Calculated properties

| Formula | Space group | Functional | dip position in the reflection spectrum [nm] | Reflectance at the local minimum of the reflection spectrum [%] |
|---|---|---|---|---|
| tetragonal CuAgAuZn intermetallic | I-4m2 | r²SCAN | 420 | 37 |